| Crystal | Symmetry | System | Theory | Remark | Result |
|---|---|---|---|---|---|
| amorphous HfO2 on amorphous In2O3 | - | O atom (bonded to 1 H at 0.97 Å and 3 In at 2.11 to 2.35 Å; bonded to the added H; 2.3 Å into the amorphous In2O3 from the interface) at an O vacancy with added NH (charge +5; spin moment 1 μB; 1.3 Å into the amorphous In2O3 from the interface) in a stack | HSE06 ΔSCF | atoms' shifts narrowly missed their lab check; one small model of the interface; the mean of any spin-split line; includes a wider rearrangement of the stack; atoms move off their sites; the passivant doesn't stay bonded at the defect | O 1s CLS vs. mean BE inside defect-free a-In2O3 2.48 eV |
| (0001) face of hexagonal-phase La2O3 after hydroxylation, with OH at an areal density of 10.0 nm⁻² | - | O atom (in CHO2; bonded to C, and to La of the surface; accepting an H bond from O) of the adsorbed product of the step OH* + HCOOH → O2CH* + H2O, coverage 0.83 × 10¹⁴ cm⁻² | PBEsol ΔSCF on r2SCAN+rVV10 geometries | not checked against measurements; one of several forms of this termination; the surface is metastable, as it has a lower form; the product may have lower forms; a little less sure, as it converged slowly | O 1s core-electron binding energy shift (ΔCEBE) relative to O bound to C in an isolated HCOOH molecule -3.02 eV |
| amorphous InGaZnO4 with an amorphous HfO2 overlayer | - | O atom (bonded to 2 Ga at 1.81 to 1.82 Å with an angle of 110°; 3.7 Å from the defect's centre; 4.4 Å into the amorphous InGaZnO4 from the interface) at a Ga vacancy with added 2 H (charge -1; 4.0 Å into the amorphous InGaZnO4 from the interface) in a stack | HSE06 ΔSCF | atoms' shifts narrowly missed their lab check; one small model of the interface; includes a wider rearrangement of the stack; the passivant doesn't stay bonded at the defect | O 1s CLS vs. mean BE inside defect-free a-InGaZnO4 -0.30 eV |
| SiO2 on 4H-SiC(0001) and (000-1) | - | O atom (bonded to 3 Si at 1.74 to 1.81 Å; 4.7 Å from the defect's centre; 5.6 Å into the amorphous SiO2 from the interface at the C face (000-1) of 4H-SiC) at an O vacancy (charge +2; 2.5 Å into the amorphous SiO2 from the interface at the C face (000-1) of 4H-SiC) in a stack | PBEsol ΔSCF on HSE06 geometries | atoms' shifts narrowly missed their lab check; one small model of the interface; atoms move off their sites; not converged with the cell's size | O 1s CLS vs. mean BE inside defect-free a-SiO2 2.79 eV; O 1s initial-state shift with respect to the average binding energy in the interior of the amorphous SiO2 without the defect 3.17 eV |
| interface model of monoclinic HfO2(001) on a-SiO2 | - | O atom (bonded to 2 Si at 1.63 Å with an angle of 135°; 4.0 Å from the defect's centre; 4.5 Å into the amorphous SiO2 from the other interface) at interstitial H (charge +1; 6.7 Å into the amorphous SiO2 from the interface) in a stack | PBEsol ΔSCF on HSE06 geometries | atoms' shifts narrowly missed their lab check; one small model of the interface; includes this model's interface dipole | O 1s core-level shift (CLS) referenced to the mean binding energy within the m-HfO2 in the absence of the defect 2.65 eV; initial-state part of the O 1s XPS chemical shift, measured from the mean line position within the monoclinic HfO2 with the defect absent 1.03 eV; screening part of the O 1s XPS chemical shift, measured from the mean line position within the monoclinic HfO2 with the defect absent 1.62 eV |
| bixbyite Sc2O3 | - | vacancy–zirconium complex (V_{O}–Zr_{Sc}), charge -1, on the Sc site with 6 O at 2.08 to 2.16 Å, atom: O with 3 Sc at 2.07 to 2.16 Å and 1 Zr at 2.28 Å, 2.3 Å from the defect | HSE06 ΔSCF on r2SCAN geometries | such values missed their lab check | ΔBE(O 1s) vs. defect-free bulk -0.40 eV |
| (110)Si/SiO2 structure | - | added O atom (bonded to 2 Si at 1.61 to 1.65 Å with an angle of 138°; 0.7 Å into the Si from the interface) at interstitial O (charge 0; 0.7 Å into the Si from the interface) in a stack | r2SCAN ΔSCF on HSE06 geometries | atoms' shifts narrowly missed their lab check; one small model of the interface; includes this model's interface dipole | O 1s CLS vs. mean BE inside defect-free a-SiO2 -1.52 eV |
| metal-insulator-metal stack of monoclinic (010) HfO2 with (001) TiN electrodes | - | O atom (bonded to 2 Hf at 2.00 to 2.09 Å and 1 Ti at 2.02 Å; 2.7 Å from the defect's centre; 2.0 Å into the monoclinic HfO2(010) from the electrode's outer plane) at an O vacancy (2.2 Å into the monoclinic HfO2(010) from the electrode's outer plane) in a stack | r2SCAN ΔSCF | atoms' shifts narrowly missed their lab check; one small model of the interface; the stack has a lower, rebuilt form | E_B(O 1s, with defect) − E_B(O 1s, same atom without defect) -0.04 eV |
| monoclinic ZrO2 | P21/c | Nb on Zr's site next to a vacancy of Zr, charge -3, atom: O with 1 Nb at 1.86 Å and 1 Zr at 2.03 Å, 1.9 Å from the defect | PBEsol ΔSCF on r2SCAN geometries | such values missed their lab check | O 1s core-level shift relative to the same site in the perfect crystal -0.63 eV; O 1s XPS chemical shift vs. the mean of all oxygen sites in the defect-free crystal -0.86 eV |
| HfO2/SiO2/Si(001) | - | O atom (bonded to 1 Si at 1.66 Å and 2 Hf at 2.14 to 2.44 Å; 1.7 Å from the defect's centre; 0.4 Å into the amorphous HfO2 from the SiO2/HfO2 interface nearest the channel's upper face) at an O vacancy (charge 0; 0.1 Å into the amorphous HfO2 from the SiO2/HfO2 interface nearest the channel's upper face) in a stack | HSE06 ΔSCF | atoms' shifts narrowly missed their lab check; one small model of the interface; includes a wider rearrangement of the stack; atoms move off their sites; includes this model's interface dipole | O 1s binding energy shift with respect to the average peak position within the amorphous SiO2 on top of the channel without the defect -1.08 eV |
| HfZrO4 | Pc | C on O's site next to Ti on Hf's site, polar orthorhombic phase, Hf and Zr in alternate (001) planes, charge +2, on the O site with 2 Hf at 2.04 to 2.13 Å and 1 Zr at 2.17 Å, atom: O with 1 C at 1.46 Å, 1 Ti at 2.03 Å, 1 Zr at 2.35 Å and 1 Hf at 2.64 Å, 1.5 Å from the defect | PBEsol ΔSCF on r2SCAN geometries | such values missed their lab check | O 1s core-level shift relative to the same site in the perfect crystal 1.72 eV; O 1s XPS chemical shift vs. the mean of all oxygen sites in the defect-free crystal 1.49 eV |
| non-crystalline Al2O3 carrying 7.2 OH per nm² of surface | - | O atom (bonded to C and Hf, and to Al of the surface) of intact adsorbed Hf(OiPr)4, coverage 0.45 × 10¹⁴ cm⁻² | HSE06 ΔSCF on r2SCAN+rVV10 geometries | not checked against measurements; one small patch, and a learned potential made the glass; the surface is metastable, as it has a lower form | core-level O 1s binding-energy shift (relative to O bonded to C and Hf in gaseous Hf(OiPr)4) -0.10 eV |
| β-Ga2O3 | - | tin–fluorine complex (Sn_{Ga}–F_{O}), charge 0, on the O site with 3 Ga at 1.84 to 1.94 Å and the Ga site with 6 O at 1.94 to 2.07 Å, atom: O with 2 Ga at 1.82 to 1.83 Å and 1 Sn at 2.13 Å, 2.1 Å from the defect | r2SCAN ΔSCF | such values missed their lab check | O 1s core-level shift relative to the same site in the perfect crystal -0.44 eV; O 1s XPS chemical shift vs. the mean of all oxygen sites in the defect-free crystal -0.32 eV; O 1s initial-state CLS vs. the equivalent site in defect-free bulk -0.22 eV; screening contribution to the O 1s binding-energy shift with respect to the corresponding site in the pristine crystal -0.22 eV |
| a-Ga-Zn-O (cation ratio Ga:Zn = 1:1) | - | O atom (neighbours Ga at 1.84 Å (which has 4 O), Zn at 1.99 Å (5 O), Zn at 2.05 Å (4 O), Zn at 2.11 Å (4 O)), defect-free, melt-quenched sample 7 | HSE06 ΔSCF on r2SCAN geometries | not checked against measurements; a learned potential made the glass | ΔE_B(O 1s) with respect to the pristine-film O average -0.17 eV |
| amorphous In-Ga-Zn oxide (In:Ga:Zn = 3:2:1) | - | O atom (of a hydroxyl; neighbours Zn at 2.03 Å (which has 3 O), In at 2.23 Å (6 O); H at 0.985 Å; 0.98 Å from the defect) at interstitial H (charge +1; as a hydroxyl; nearest metals Zn at 2.4 Å, In at 2.6 Å, Zn at 2.8 Å, Ga at 3.2 Å and Ga at 3.4 Å) | r2SCAN ΔSCF | a learned potential made the glass; without the cell's charged background, about 0.2 eV higher per unit of positive charge | ΔE_B(O 1s) with respect to the pristine-film O average 0.89 eV |
| amorphous SiO2 surface with Si-CH3 species at an areal density of 4.1 nm⁻² | - | O atom (bonded to C and Hf; one of 4 alike) of intact adsorbed Hf(OEt)4, coverage 0.34 × 10¹⁴ cm⁻² | r2SCAN ΔSCF on r2SCAN+rVV10 geometries | not checked against measurements; one small patch, and a learned potential made the glass | core-level O 1s binding-energy shift (relative to O bonded to C and Hf in gaseous Hf(OEt)4, a mean over 4 such atoms) -0.91 eV; initial-state part of the O 1s shift (relative to O bonded to C and Hf in gaseous Hf(OEt)4, a mean over 4 such atoms) -0.38 eV; final-state (screening) part of the O 1s shift (relative to O bonded to C and Hf in gaseous Hf(OEt)4, a mean over 4 such atoms) -0.53 eV |
| zircon-type ZrSiO4 | - | hydrogen–fluorine complex (H_{i}–F_{O}), charge 0, atom: O with 1 Si at 1.65 Å and 2 Zr at 2.11 to 2.17 Å, 2.2 Å from the defect | HSE06 ΔSCF on r2SCAN geometries | such values missed their lab check | ΔBE(O 1s) vs. defect-free bulk -0.48 eV |
| W(110)-(2×1) with 0.5 ML of O in threefold hollow sites | - | O atom (in C5MoO5; bonded to C; one of 5 alike) of reacted Mo(CO)6 (split into C5MoO5 (on O) and CO (on W)), coverage 0.88 × 10¹⁴ cm⁻² | r2SCAN ΔSCF on r2SCAN+rVV10 geometries | not checked against measurements; other products may be lower | core-level shift (CLS) of O 1s, after addition of the surface's pre-adsorption work function, with respect to O bound to C in the free hexacarbonylmolybdenum(0) molecule -2.19 eV; initial-state part of the O 1s shift (relative to O bonded to C in gaseous hexacarbonylmolybdenum, after adding the adsorbate-free surface's work function) -0.14 eV; final-state (screening) part of the O 1s shift (relative to O bonded to C in gaseous hexacarbonylmolybdenum, after adding the adsorbate-free surface's work function) -2.05 eV |
| a-In–Ga–Zn–O with cation ratio In:Ga:Zn = 1:3:6 | - | O atom (neighbours Zn at 1.90 Å (which has 3 O), Zn at 1.97 Å (4 O), Zn at 2.02 Å (4 O), Zn at 2.05 Å (4 O); 2.74 Å from the defect) at an O vacancy (charge +2; the missing O was bonded to 1 Ga and 3 Zn; nearest metals Zn at 2.3 Å, Zn at 2.5 Å, Zn at 2.6 Å, Ga at 2.8 Å and Zn at 3.2 Å) | LAK ΔSCF on r2SCAN geometries | not checked against measurements; a learned potential made the glass; includes a lasting rearrangement of the glass; without the cell's charged background, about 0.2 eV higher per unit of positive charge | ΔE_B(O 1s) with respect to the pristine-film O average 0.58 eV |
| monoclinic HfO2 | - | copper–lanthanum complex (Cu_{i}–La_{Hf}), charge -2, atom: O with 1 Cu at 2.00 Å, 2 Hf at 2.07 to 2.13 Å, 1 La at 2.43 Å and 1 O at 2.59 Å, 2.0 Å from the defect | HSE06 ΔSCF on r2SCAN geometries | such values missed their lab check | O 1s core-level shift relative to the same site in the perfect crystal -1.00 eV; O 1s XPS chemical shift vs. the mean of all oxygen sites in the defect-free crystal -1.26 eV |
| a-In–Ga–Zn–O with cation ratio In:Ga:Zn = 1:4:1 | - | O atom (neighbours Zn at 1.95 Å (which has 5 O), Zn at 1.97 Å (4 O), Zn at 2.09 Å (4 O), In at 2.12 Å (5 O)), defect-free, melt-quenched sample 4 | LAK ΔSCF on r2SCAN geometries | not checked against measurements; a learned potential made the glass | ΔE_B(O 1s) with respect to the pristine-film O average -0.46 eV |
| a-In–Ga–Zn–O with cation ratio In:Ga:Zn = 2:1:3 | - | O atom (neighbours Ga at 1.84 Å (which has 4 O), In at 2.13 Å (5 O), In at 2.15 Å (5 O); 2.36 Å from the defect) at an O vacancy (charge 0; the missing O was bonded to 1 In, 1 Ga and 2 Zn; nearest metals Zn at 1.6 Å, Zn at 1.6 Å, In at 2.0 Å, Ga at 2.3 Å and Zn at 3.3 Å) | HSE06 ΔSCF on r2SCAN geometries | not checked against measurements; a learned potential made the glass | ΔE_B(O 1s) with respect to the pristine-film O average 0.15 eV |
| a-In-Ga-O (cation ratio In:Ga = 1:5) | - | O atom (neighbours Ga at 1.84 Å (which has 4 O), Ga at 1.86 Å (4 O), In at 2.15 Å (5 O)), defect-free, melt-quenched sample 6 | r2SCAN ΔSCF | not checked against measurements; a learned potential made the glass | ΔE_B(O 1s) with respect to the pristine-film O average 0.26 eV |
| hydroxylated anatase TiO2(001) at a terminal OH coverage of 4.7 nm⁻² | - | O atom (in C3H9O3Ti; bonded to C and Ti, and to Ti of the surface) of the adsorbed product of the step O-H* + Ti(OMe)4 → O-Ti(OMe)3* + MeOH, coverage 0.78 × 10¹⁴ cm⁻² | HSE06 ΔSCF on r2SCAN+rVV10 geometries | not checked against measurements; the real surface's full reconstruction is left out; the product may have lower forms | core-level O 1s binding-energy shift (relative to O bonded to C and Ti in gaseous Ti(OMe)4) 0.38 eV |